| Compound | Symmetry | System | Method | Remark | Result |
|---|---|---|---|---|---|
| Ba3Bi2S8 | P-3m1 | - | MS1 | - | mh* (harmonic average over directions) 2.186 mₑ |
| Sc2CoSi2 | C2/m | (010) face, t_film = 3.9 Å | DFT-r2SCAN | - | mean density of states in a window of roughly ±0.2 eV centred on EF 0.881 states/eV per atom |
| La5Tl3 | C2/c | neutral La-on-Tl antisite defect (next to 8 La and 2 Tl), calculated in a cell of 32 atoms | DFT-PBEsol | - | mean density of states in a window of roughly ±0.4 eV centred on EF 1.188 states/eV per atom |
| ordered Sn0.25Ge0.75Se0.875Te0.125 | Pm | neutral Se vacancy (site 4 of 7), relative to the pure elements, supercell of 32 atoms | r²SCAN+rVV10 | - | formation enthalpy 2.7 eV |
| Cu2Cr3TaS8 | R-3m | Cd substituting for Cr, 1 in 6 | DFT-PBEsol | not the ground state | mean density of states in a window of roughly ±0.4 eV centred on EF 0.356 states/eV per atom; spin polarization P close to the Fermi level 46.94 %; net spin magnetic moment per cell 13.74 μ_B; highest spin moment of any atom 2.611 μ_B |
| Ti2Pd9Ge | P4/mmm | neutral Ge vacancy, 48-atom cell, from the pure elements | DFT-r2SCAN | - | formation enthalpy 1.8 eV |
| Sc3Cu3SiGe2 | P31m | Au substituting for Cu, 1-in-9 replacement | DFT-r2SCAN | - | mean density of states in a window of roughly ±0.4 eV centred on EF 0.207 states/eV per atom |
| LaIn3Bi2 | C2/c | - | PET-OMat-S (machine-learned potential) | - | bulk modulus K 41 GPa |
| CuC2NH2Br | P-1 | sheet, 2 layers thick | HSE06+D3 | - | computed VBM–CBM gap 2.0 eV |
| RhZn2Al6 | P-62m | (10-10) surface, 12.3 Å film | HSE03 | - | vacuum work function 4.5 eV |
| Y8P3Se4S | R-3m | neutral native Se interstitial, relative to the pure elements, supercell of 32 atoms | SCAN | doubtful: it includes the strain energy of another functional's geometry | formation enthalpy 2.4 eV |
| Ti5Ni5Ge6 | Pm | neutral Ge-on-Ni antisite defect (site 2 of 4), relative to the pure elements, supercell of 32 atoms | r²SCAN+rVV10 | doubtful: it includes the strain energy of another functional's geometry | formation enthalpy 0.2 eV |